crystal	symmetry	functional	result
L12 VNi3	-	DFT (PBEsol)	elastic-constant Debye temperature TD 514.7 K
CuInSiTe4	I-4	DFT (PBEsol)	stiffness matrix element C13 26.94 GPa; stiffness matrix element C33 42.02 GPa; stiffness matrix element C44 25.66 GPa; Poisson's ratio (Voigt–Reuss–Hill average) 0.275; polycrystalline longitudinal elastic wave velocity vl 3.091 km s⁻¹; polycrystalline transverse sound velocity 1.722 km s⁻¹
Na2CuAs	Cmcm	r2SCANh	volume per atom 20.7 Å3/atom
Rb2AuBr	R-3m	DFT (r2SCAN)	formation enthalpy -1.16 eV/atom